α-quartz silica in P3_221, substitutional Ge on the Si site adjacent to interstitial O (Ge(Si)–O(i)), charge -1, spin 1/2, about C1 symmetry, nucleus: O with 1 Si at 1.70 Å and 1 Ge at 1.91 Å, part of the defect and with the most spin by DD-PBE0 on HSE06 geometries => Fermi contact hyperfine coupling a_iso of ¹⁷O -12.9 MHz, ¹⁷O dipolar hyperfine coupling T (A∥ = a_iso + 2T) -96.0 MHz, CQ(¹⁷O) -8.39 MHz, spin-up minus spin-down electron count in the atom's Voronoi cell 0.564 electrons